Simulation summary

formula, space group, case, method, result
Ta3NbCo4P4, Pm, -, DFT (PBEsol), electronic density of states near the Fermi level (within about 0.4 eV) 0.678 states/eV per atom; TaCoP–NbCoP mixing energy (Pnma endmembers as reference) -1.356 meV atom⁻¹
tetragonal PSc5Se4, #87, "iodine substitutional on selenium (ISe), 1 of 12 replaced", HISS, electronic density of states near the Fermi level (within about 0.4 eV) 0.313 states/eV per atom
hexagonal Ca2Cu3Ga, #194, -, r2SCAN+SOC, electronic density of states near the Fermi level (within about 0.4 eV) 0.430 states/eV per atom
orthorhombic Pd3Te2, #63, "cadmium substitutional on palladium (CdPd) (9-fold site), with 16.7% cadmium", r2SCAN meta-GGA, electronic density of states near the Fermi level (within about 0.4 eV) 0.471 states/eV per atom
orthorhombic MgRhSi2, #63, -, DFT (PBEsol), electronic density of states near the Fermi level (within about 0.4 eV) 0.270 states/eV per atom
triclinic Ga3PtY4, #1, "neutral missing gallium atom (VGa) (site 1 of 3), supercell of 32 atoms", r2SCAN+SOC, electronic density of states near the Fermi level (within about 0.4 eV) 0.703 states/eV per atom
Ba3SbO6, R-3, "Bi substituting for Sb, 1 in 4", DFT-LDA, electronic density of states near the Fermi level (within about 0.4 eV) 0.829 states/eV per atom
trigonal CoFe5, #164, "zinc substitutional on cobalt (ZnCo), with 25% zinc", r2SCAN+rVV10, electronic density of states near the Fermi level (within about 0.4 eV) 0.982 states/eV per atom; spin polarisation of the electronic states near the Fermi level -72.39 %; net μ_spin per cell 60.07 Bohr magnetons; maximum site-projected spin moment 2.833 Bohr magnetons
Rh7Ni2, P-31m, "Fe substituting for Ni, 1 in 6", HSE06 hybrid DFT, electronic density of states near the Fermi level (within about 0.4 eV) 0.713 states/eV per atom; spin polarisation of the electronic states near the Fermi level 2.19 %; net μ_spin per cell 17.61 Bohr magnetons; maximum site-projected spin moment 3.712 Bohr magnetons
rhombohedral Pd2Se3, #167, "neutral missing palladium atom (VPd), supercell of 30 atoms", rev-vdW-DF2, electronic density of states near the Fermi level (within about 0.4 eV) 0.518 states/eV per atom
tetragonal AsLa2Se, #123, "tellurium substitutional on selenium (TeSe), 1 of 8 replaced", HSEsol, electronic density of states near the Fermi level (within about 0.4 eV) 0.302 states/eV per atom
trigonal C2In2TiV3, #156, "manganese substitutional on titanium (Mn_Ti), 1 of 4 replaced", r2SCAN meta-GGA, electronic density of states near the Fermi level (within about 0.4 eV) 0.570 states/eV per atom; spin polarisation of the electronic states near the Fermi level -1.05 %; net μ_spin per cell 3.36 Bohr magnetons; maximum site-projected spin moment 2.961 Bohr magnetons
trigonal C5Nb2Si3, #156, "nitrogen substitutional on carbon (NC) (site 3 of 5), 1 of 20 replaced", BEEF-vdW, electronic density of states near the Fermi level (within about 0.4 eV) 0.353 states/eV per atom
orthorhombic La2NiS, #63, -, r2SCAN meta-GGA, electronic density of states near the Fermi level (within about 0.4 eV) 0.748 states/eV per atom
tetragonal Fe4NiPt3, #123, "copper substitutional on platinum (CuPt) (site 2 of 2), with 8.33% copper", DFT (PBEsol), electronic density of states near the Fermi level (within about 0.4 eV) 0.820 states/eV per atom; spin polarisation of the electronic states near the Fermi level -40.77 %; net μ_spin per cell 50.97 Bohr magnetons; maximum site-projected spin moment 2.841 Bohr magnetons
orthorhombic Cu5Pd5Y2, #47, -, HISS, electronic density of states near the Fermi level (within about 0.4 eV) 0.241 states/eV per atom